Simulation summary

The (001) surface of Hf6MnZn5 (Immm) (13.7 Å film) was studied in HSE06, where its calculated band gap equals 0.0 eV.

a (11-20)-oriented ScNa2O6I surface (R-3) (11.0 Å film) was studied in r2SCAN, where its calculated band gap equals 1.4 eV.